Calculated properties

Compound, Space group, System, Theory, Remark, Result
Rb2CrCl4, I4/mmm, "(100) surface, 9.9 Å film", HSE12s, doubtful, E_vac − E_CBM 2.47 eV
(100) Sc4AsTe3 surface, "I4/mmm, No. 139", 14.2-Å-thick slab, DFT-PBEsol, -, D(E) averaged from about 0.2 eV below to about 0.2 eV above EF 0.637 states/eV per atom
(101) La5Cu4Zn surface, "P4/mmm, No. 123", 14.1-Å-thick slab, r2SCAN+rVV10, -, γ_surf 1.18 J/m^2
Co3N, P6322, "Al substituting for Co, 1 in 18", PBEsol+DMFT, -, largest long-lived d-shell local moment in the paramagnetic state 0.674 Bohr magnetons; max. instantaneous d moment 1.589 Bohr magnetons